At the optB86b-vdW level, mu-Nb6Ni7 shows a calculated band gap of 0.00 eV.
At the HISS level, C14H14N4O6 (space group P-1, triclinic) (+3% axial strain along [100] at fixed cross-section) shows a calculated band gap of 4.25 eV.
At the HSE06 level, BaSr3Zr4O12 (barium strontium zirconium oxide) (space group P-42m, tetragonal) (ε_biax = -0.5% in the (001) plane) shows a calculated band gap of 5.11 eV.
At the HSE06 level, LaTaO4 (lanthanum tantalate) (space group Pbca, orthorhombic) (ε_biax = -1.2% in the (001) plane) shows a calculated band gap of 4.17 eV.